Simulation summary

Within HSE06 ΔSCF on r2SCAN+rVV10 geometries, a surface Zn atom (bonded to 3 O, and to N of the adsorbate; 1.2 Å below the adsorbate-free surface's top heavy atom) beside the adsorbed product of the step O-SnMe(NMe2)2* + H2O → O-SnMe(NMe2)(OH)* + HNMe2 (earlier: SnMe(NMe2)3 binds at O-H and loses NMe2 as HNMe2) on hydroxylated wurtzite ZnO(0001), with 5.6 bridging OH per nm² (coverage 0.92 per nm²) (remark: its lab check passed, but had no case like this; the slab has an unscreened polarization field; the slab's own field lowers the top's lines by roughly 0.2 eV against the substrate's; the product may have lower forms) is found to have a ΔBE(Zn 2p3/2) vs. the substrate peak of 0.29 eV.